First-principles data

We ran HSE06+D3(BJ) on InAl2Se3 (C2/m) and found that its B_0 is 31 GPa.